Within PBE0-D3(BJ), gaseous Ti(MeCp)(OH)3 is found to have a r<sub>min</sub>(Ti–C), centre to ligand of 2.365 Å, a largest Ti-C separation between central Ti and a ligand C of 2.414 Å, a r<sub>min</sub>(Ti–O), centre to ligand of 1.813 Å, a largest Ti-O separation between central Ti and a ligand O of 1.843 Å, a q<sub>IAO</sub> of the central Ti of 1.48 e and a net atomic charge of the central titanium atom by Bader partitioning of 2.21 e.
Within ωB97X-D3(BJ), gaseous TiCpMe (name: (cyclopentadienyl)(methyl)titanium) is found to have a length of the shortest bond between central Ti and ligand C of 2.168 Å, a largest Ti–C separation between centre and ligand of 2.406 Å and a C–Ti–Cp(centroid) angle of 173 °.
Within ωB97X-D3(BJ), gaseous TiCp⁻ (triplet, anion of: (cyclopentadienyl)titanium) (remark: a ground state's spin is unsure) is found to have a length of the shortest bond between central Ti and ligand C of 2.424 Å and a largest Ti–C separation between centre and ligand of 2.493 Å.
gaseous TiCp2(OEt)2 was studied in PBE0-D3(BJ), where its r<sub>min</sub>(Ti–C), centre to ligand equals 2.416 Å, its largest Ti-C separation between central Ti and a ligand C equals 2.429 Å, its interatomic distance between the central titanium atom and the oxygen atom of the ligand equals 1.860 Å, its q<sub>IAO</sub> of the central Ti equals 1.38 e and its net atomic charge of the central titanium atom by Bader partitioning equals 2.05 e.